Calculated properties

Calculations on the reaction O-[C3H9Si]* + MoCl5 → O-MoCl4* + [C3H9Si]Cl at a full inhibitor layer of (dimethylamino)trimethylsilane (bound by SiMe3(NMe2) + H* → SiC3H9* + C2H7N; 3.0 per nm²), less one molecule per cell, on hydroxylated m-ZrO2(-111) with 4.5 bridging OH/nm² (1.33 nm² cell) with r2SCAN+rVV10 (remark: not checked against measurements; other bonds change too) yield a reaction energy (from the separated reactants to the adsorbed products) of -2.99 eV and a reaction energy (from the separated reactants to the separated products) of -2.43 eV.
Calculations on the reaction Ru(dmpd)* → Ru* + dmpd* on Ru(10-15) (dmpd: 2,4-dimethylpentadienyl) with optB88-vdW//rev-vdW-DF2 (remark: this method puts whole depositions too far uphill) yield a reaction energy (each species adsorbed separately) of -0.23 eV.
Calculations on Al(CH2CHCH2)(C2H5)* dissociation into Al(C2H5)* and CH2CHCH2* on the Al/Rh-terminated RhAl(110) surface with rev-vdW-DF2 (remark: this method puts whole depositions too far uphill; a bond is so stretched that an adsorbate may be little more than its pieces) yield a reaction energy (each species adsorbed separately) of -0.35 eV.
Calculations on the reaction CH2OH* → HCHO* + H* on Ir(211) with optB88-vdW//rev-vdW-DF2 (remark: not checked against measurements) yield a reaction energy (each species adsorbed separately) of -0.45 eV.
With r2SCAN+rVV10, we obtain for the reaction C4H10O3P* + H* → BuPO3H2 at a full inhibitor layer of butylphosphonic acid (bound by BuPO3H2 + OH* → PC4H10O3* + H2O; 3.4 per nm²) on amorphous SiO2 with 4.1 OH per 100 Å² of surface (1.45 nm² cell) (remark: this method missed its lab check on layers' densities and losses; one patch of a glass that a learned potential made; other bonds change too; the slab has a lower form) a reaction energy (to the adsorbed products) of 0.99 eV, a reaction energy (to the separated products) of 3.76 eV and a desorption energy of the gaseous product of 2.77 eV.
With rev-vdW-DF2//r2SCAN+rVV10, we obtain for the reaction O-H* + BuCCH → O-(BuCCH·H)* (BuCCH = 1-hexyne) on amorphous Al2O3 with 7.2 OH per 100 Å² of surface (1.11 nm² cell) (remark: not checked against measurements; includes a surface proton's move; one patch of a glass that a learned potential made; other bonds change too; the slab has a lower form) a reaction energy (from the separated reactants to the adsorbed products) of -0.73 eV.
Calculations on the reaction NH* → H* + N* on Al-terminated γ-TiAl(110) with optB88-vdW//rev-vdW-DF2 (remark: not checked against measurements) yield a reaction energy (each species adsorbed separately) of -0.78 eV.
Calculations on the reaction CH3C(CH2)CH2* → CH3C(CH)CH2* + H* on Mo(321) with rev-vdW-DF2 (remark: not checked against measurements) yield a reaction energy (each species adsorbed separately) of -0.30 eV.
Calculations on the reaction MoCp2H2 → C10H11Mo* + H* (by C-H scission; MoCp2H2 = bis(cyclopentadienyl)dihydridomolybdenum) at a full inhibitor layer of butanethiol (bound by BuSH → C4H9* + S* + ½ H2; 2.7 per nm²) on clean tungsten (110) surface (1.48 nm² cell) with r2SCAN+rVV10 (remark: not checked against measurements; the inhibitors move aside, over an unknown barrier) yield a reaction energy (from the separated reactants to the adsorbed products) of -1.86 eV.
With HSE06-D3(BJ)//r2SCAN+rVV10, we obtain for the etch step *Hf + *OH + HCl(g) → *Hf-Cl + H2O(g) (HCl turning OH into H2O) on aminated (001) monoclinic HfO2 covered by 3.8 bridging NH2 and 3.8 bridging OH per square nanometre (1.06 nm² cell) (remark: not checked against measurements; other bonds change too; the surface is metastable, as it has a lower form) a reaction energy (from the separated reactants to the separated products) of 0.58 eV, a reaction energy (from the separated reactants to the adsorbed products, before desorption) of -1.48 eV and a desorption energy of the gaseous product of 2.07 eV.
Calculations on the reaction Al-N + HF → Al-F + H-N of one molecule with one Al-N bond in glassy AlN (mean over 3 typical bonds) with r2SCAN+rVV10 (remark: this method missed its lab check on reaction energies; a learned potential made the glass; the search is unsure in glasses with a metal; many such bonds gave no path; at some sites the attacked bond doesn't fully break) yield a reaction energy (from the free gas and the empty glass, negative if favourable) of -0.12 eV.
With r2SCAN+rVV10//rev-vdW-DF2, we obtain for the reaction Al(N(CH3)2)(iPr-amd)* → Al(N(CH3)2)* + iPr-amd* on Al/Ni-terminated NiAl(110) (iPr-amd: N,N'-diisopropylacetamidinate) (remark: this method puts whole depositions too far uphill) a reaction energy (each species adsorbed separately) of 1.01 eV.
Calculations on the reaction SbH3(g) → SbH2* + H* (dissociative adsorption) at facing atoms of two dimer rows (bare Si and bare Si) on clean Si(001)-2×1 (2.36 nm² cell) with rev-vdW-DF2//r2SCAN+rVV10 (remark: not checked against measurements; a state with two lone dangling bonds may have a lower, spin-polarized form) yield a reaction energy (from the separated reactants to the product) of -2.05 eV.
With rev-vdW-DF2, we obtain for CHNH(ads) → CNH(ads) + H(ads) on Si-terminated CoSi2(111) (remark: not checked against measurements) a reaction energy (each species adsorbed separately) of 0.55 eV.
Calculations on SiHF3(ads) → SiHF2(ads) + F(ads) on Si-terminated RhSi(011) (MnP type, axes b < a < c) with optB88-vdW//rev-vdW-DF2 (remark: not checked against measurements) yield a reaction energy (each species adsorbed separately) of -1.00 eV.
With RPBE//rev-vdW-DF2, we obtain for the reaction SiCl3I* → SiCl2I* + Cl* on Si-terminated hexagonal MoSi2(10-11) (remark: not checked against measurements; the surface itself rearranges) a reaction energy (each species adsorbed separately) of -0.39 eV.
With r2SCAN+rVV10//rev-vdW-DF2, we obtain for the reaction SiFN(CH3)2* → SiN(CH3)2* + F* on Si-terminated PtSi(011) (axes b < a < c) (remark: not checked against measurements) a reaction energy (each species adsorbed separately) of -0.20 eV.
Calculations on the reaction ethanedithiol → C2H5S2* + H* (by S-H scission, with the H going to the surface's N; ethanedithiol = 1,2-ethanedithiol) on pristine (100) surface of TiN (1.16 nm² cell) with rev-vdW-DF2//r2SCAN+rVV10 (remark: not checked against measurements) yield a reaction energy (from the separated reactants to the adsorbed products) of -1.29 eV.
With rev-vdW-DF2, we obtain for SiI3OC(CH3)(CHC(CH3)(O))* → acac* + SiI3* on the Si-terminated NiSi2(111) surface (acac: acetylacetonate) (remark: not checked against measurements; a lower, chelated state may have been missed) a reaction energy (each species adsorbed separately) of -0.32 eV.
Calculations on the reaction AlHMe2 → AlHMe* + Me* (AlHMe2 = hydridodimethylaluminium) on clean copper (111) surface (0.88 nm² cell) with optB88-vdW//r2SCAN+rVV10 (remark: not checked against measurements) yield a reaction energy (from the separated reactants to the adsorbed products) of -0.90 eV.
With rev-vdW-DF2, we obtain for the reaction Mo(NH2)Br4* → Mo(HBr)(NH)Br3* on Mo/N-terminated β-Mo2N(001) (remark: this method puts whole depositions too far uphill) a reaction energy (each species adsorbed separately) of 1.43 eV.
With optB88-vdW//r2SCAN+rVV10, we obtain for the reaction N-H* + Hf(NMe2)4 → N-Hf(NMe2)3* + HNMe2 (Hf(NMe2)4 = tetrakis(dimethylamido)hafnium) at a full inhibitor layer of trichloro(propyl)silane (bound by Si(nPr)Cl3 + H* → SiC3H7Cl2* + HCl; 2.6 per nm²) on amorphous Si3N4 with 4.3 NH2 and 4.3 NH per nm² (1.16 nm² cell) (remark: not checked against measurements; its edge-sharing tetrahedra may be unusually reactive; one patch of a glass that a learned potential made; the separated products may be too high; the slab has a lower form) a reaction energy (from the separated reactants to the separated products) of -0.03 eV.
With r2SCAN+rVV10, we obtain for the reaction Si-N + NH3 → Si-NH2 + H-N of one molecule with one Si-N bond in amorphous Si28B24N54C8H10 cell representing SiBCN with 8 at.% H (mean over 3 typical bonds) (remark: this method missed its lab check on reaction energies; the glass is a bond-switching model; this glass's gap and easiest reactions may be those of defects; many such bonds gave no path; at some sites the attacked bond doesn't fully break; at some sites the search may have missed a lower form) a reaction energy (from the free gas and the empty glass, negative if favourable) of 2.68 eV.
With rev-vdW-DF2//r2SCAN+rVV10, we obtain for the reaction [C4H9O3P]H* + MoCl5 → [C4H9O3P]MoCl4* + HCl at a full inhibitor layer of butylphosphonic acid (bound by BuPO3H2 + OH* → PC4H10O3* + H2O; 5.6 per nm²), less one molecule per cell, on Cu2O(100) with 5.6 bridging OH per nm² (a model of copper's native oxide) (1.43 nm² cell) (remark: not checked against measurements; the reference layer relaxed to a lower form) a reaction energy (from the separated reactants to the separated products) of 1.24 eV.